Computed values

Within DFT-r2SCAN, Ga2TaBiO8 (Cmmm) (on the lattice of Ga2TaSbO8) (remark: doubtful) is found to have a mean high-frequency relative permittivity of 5.151 and a static refractive index n(0) averaged over directions of 2.270. Within r2SCAN+D3(BJ), LaBiO2Se (P21/m) (+3% uniaxial strain along [001]) is found to have a mean high-frequency relative permittivity of 6.551 and a static refractive index n(0) averaged over directions of 2.560. Cs3Rb5Te4 (Pm) was studied in r2SCAN+D3(BJ), where its mean high-frequency relative permittivity equals 3.691 and its static refractive index n(0) averaged over directions equals 1.921. RbMg4SbBi2 (P4/mmm) was studied in DFT-r2SCAN (remark: doubtful: two programs disagree under PBEsol), where its mean high-frequency relative permittivity equals 8.667 and its static refractive index n(0) averaged over directions equals 2.944. Within DFT-PBEsol, ScAsSe3 (P21/m) (remark: doubtful) is found to have a mean high-frequency relative permittivity of 15.72 and a static refractive index n(0) averaged over directions of 3.966. Within DFT-PBEsol, K2Au2Se3S (Amm2) is found to have a mean high-frequency relative permittivity of 7.829 and a static refractive index n(0) averaged over directions of 2.798. Mg2SnGeO6 (R3) was studied in DFT-PBEsol, where its mean high-frequency relative permittivity equals 3.829, its static refractive index n(0) averaged over directions equals 1.957 and its optical anisotropy Δn (n_e − n_o) equals -0.103. BeAg2I3Br (Cm) was studied in DFT-PBEsol, where its mean high-frequency relative permittivity equals 4.574 and its static refractive index n(0) averaged over directions equals 2.139. Within AK13, KInSiGeO6 (C2) is found to have a mean high-frequency relative permittivity of 2.871 and a static refractive index n(0) averaged over directions of 1.694. Within DFT-r2SCAN, Cs2Sr2PAs (P4mm) is found to have a mean high-frequency relative permittivity of 5.360 and a static refractive index n(0) averaged over directions of 2.315. Sc4Te3SeS3 (C2) was studied in DFT-PBEsol (remark: doubtful), where its mean high-frequency relative permittivity equals 13.94 and its static refractive index n(0) averaged over directions equals 3.733. Within AK13, Ba6HfO8 (Fm-3m) (at 1 GPa) is found to have a mean high-frequency relative permittivity of 3.450, a static refractive index n(0) averaged over directions of 1.857 and an optical anisotropy Δn (n_e − n_o) of 0.000. Cs2KAl3Bi3H3 (R3) was studied in DFT-PBEsol (remark: doubtful), where its mean high-frequency relative permittivity equals 10.04 and its static refractive index n(0) averaged over directions equals 3.168. Ba2O8IBr3 (C2) was studied in DFT-r2SCAN, where its mean high-frequency relative permittivity equals 3.309 and its static refractive index n(0) averaged over directions equals 1.819. AuGaS2 (I-42m) was studied in r2SCAN+D3(BJ), where its mean high-frequency relative permittivity equals 6.291, its static refractive index n(0) averaged over directions equals 2.508 and its optical anisotropy Δn (n_e − n_o) equals -0.083. Mg8SeSTe6 (Pm) was studied in DFT-r2SCAN, where its mean high-frequency relative permittivity equals 4.793 and its static refractive index n(0) averaged over directions equals 2.189.